Calculated properties

| Formula | Space group | System | Method | Remark | Change in unrelaxed cleavage energy per Pd atom with respect to the pristine crystal [eV] | Peak cohesive stress in unrelaxed cleavage, approximated by the stress at r2SCAN's peak-stress opening [GPa] | Peak traction change Δσ_max/σ_max,0 relative to the pure crystal (estimated at the r²SCAN peak opening) [%] |
|---|---|---|---|---|---|---|---|
| Al | Fm-3m, #225 | brittle cleavage along a (111) sheet of Pd solutes occupying Al lattice sites, Pd areal density 3.63 nm⁻², i.e. 1 per 4 in-plane primitive cells, uncharged cell, interlayer spacing 2.30 Å at the cut | PBEsol on rescaled r2SCAN geometries | not checked against measurements | 0.14 | 13.2 | 9.0 |